crystal  space group  case  functional  remark  surface energy γ [J m⁻²]
LaAg3Sb2  P-3m1  (10-10) surface, 4.0 Å film  PBEsol+D3  doubtful: it includes the strain energy of another functional's geometry  1.36
Nb1 Pt8(001) surface  I4/mmm, no. 139  7.8-Å-thick slab  HSE06  doubtful: it includes the strain energy of another functional's geometry  2.33